Simulation summary

| Crystal | Space group | System | Functional | Remark | Result |
|---|---|---|---|---|---|
| Al4Sb3As | P-43m, cubic | - | DFT-PBE | - | elastic constant C44 38.95 GPa; Poisson's ratio (Hill average) 0.256; Vickers hardness (empirical estimate) 4.660 GPa; longitudinal speed of sound in a polycrystal 4.854 km/s; transverse speed of sound in a polycrystal 2.780 km/s; elastic Debye temperature 301.1 K |
| Ge2BiSb3Te4Se4 | Cm | - | DFT-PBEsol | - | lattice constant a 12.97 Å; lattice constant b 5.830 Å; lattice constant c 11.89 Å; density 6.309 g/cm³; mean distance to the nearest neighbour 2.724 Å; β of the conventional cell 115.2 ° |
| IrO2 | Pa-3, cubic | biaxial ε_∥ = +1%, (111) plane | PET-OMat-S (machine-learned potential) | - | lowest optical phonon at the zone centre (negative if imaginary) 181.4 cm⁻¹ |
| InAg3O2 | Pmma | - | DFT-PBE | - | volume 20.0 Å³/atom |
| Al2BP3 | P3m1, trigonal | - | DFT-r2SCAN | doubtful | mean electron mass 0.35 m_e |
| monoclinic HfO2 | P21/c, monoclinic | under uniaxial strain of +2% in the [010] direction | PET-OMAD-S (machine-learned potential) | - | energy relative to the unstrained cell 3.483 meV/atom; uniaxial stress, positive in tension 5.223 GPa |
| Al2SrSi2 | P-3m1, trigonal | - | PW91 | - | density of states within about 0.2 eV of the Fermi level 0.132 states/eV per atom |
| LiAgO | P4/mmm, tetragonal | - | SevenNet-0 (machine-learned potential) | - | volume 12.3 Å³/atom |